Simulation summary

(2×2)-O/Ru(0001) (0.25 ML, hcp hollow), C atom (in C6H5S; bonded to H and 2 C, and to Ru of the surface; C-C 1.44 to 1.45 Å, C-surface Ru 2.20 Å; one of 3 alike) of reacted PhSH (split into C6H5S (on O and Ru) and H (on Ru)), θ = 0.99 nm⁻² by PBEsol ΔSCF on r²SCAN+rVV10 geometries (remark: its lab check passed, but had no case like this; other products may be lower) → C 1s binding energy (referenced to the Fermi level, calibrated to one measured line) 284.02 eV